formula; space group; case; method; remark; result
La9Ga4(110) slab; I4/m, tetragonal; 8.6 Å thick film; PBEsol; -; density of states within about 0.2 eV of the Fermi level 1.150 states/eV per atom
Hf2NbVN4(010) slab; Cm, monoclinic; 7.8 Å thick film; r2SCAN; -; density of states within about 0.2 eV of the Fermi level 0.396 states/eV per atom
Sc6Sb5Se(010) slab; C2/m, monoclinic; 12.2 Å thick film; SOGGA; -; density of states within about 0.2 eV of the Fermi level 0.462 states/eV per atom
Sc6RuGa2(10-10) slab; P-62m, hexagonal; 6.6 Å thick film; PBEsol; -; density of states within about 0.2 eV of the Fermi level 1.553 states/eV per atom
UNI; P4/nmm; sheet, 1 layer; rVV10+SOC; doubtful; density of states within about 0.2 eV of the Fermi level 0.987 states/eV per atom
Nb3W2Mo4; P-3m1, trigonal; -; HISS; doubtful; density of states within about 0.2 eV of the Fermi level 0.427 states/eV per atom
Zr3NbN3(001) slab; Cmcm, orthorhombic; 4.6 Å thick film; PBEsol; -; density of states within about 0.2 eV of the Fermi level 0.491 states/eV per atom
Co2Pd; P-62m, hexagonal; -; r2SCAN; -; "density of states within about 0.2 eV of the Fermi level 0.667 states/eV per atom; spin polarisation near the Fermi level -62.44 %; largest spin moment on one atom 2.074 μB"
Au2SnSb; R3m, rhombohedral; -; MS-B86bl; -; "density of states within about 0.2 eV of the Fermi level 0.441 states/eV per atom; mean Fermi velocity 9.784 10⁵ m/s"
Fe2Co2Ge; R-3m, rhombohedral; -; r2SCAN; -; "density of states within about 0.2 eV of the Fermi level 0.473 states/eV per atom; spin polarisation near the Fermi level -27.85 %; largest spin moment on one atom 2.877 μB"
ScAu8Ag2; -; (100)-oriented film, roughly 14 angstroms thick, using the ordered phase's crystallographic axes; HSE06; doubtful; density of states within about 0.2 eV of the Fermi level 0.228 states/eV per atom
TiCoAl(110) slab; Cmcm, orthorhombic; 10.9 Å thick film; LDA; -; density of states within about 0.2 eV of the Fermi level 0.959 states/eV per atom